| Crystal | Symmetry | lab value | Theory | Calculated electronic band gap [eV] |
|---|---|---|---|---|
| LaPd2B2C | I4/mmm | band gap = 0 eV (LuNi2B2C type, a metal, no gap) | r2SCAN meta-GGA | 0.00 |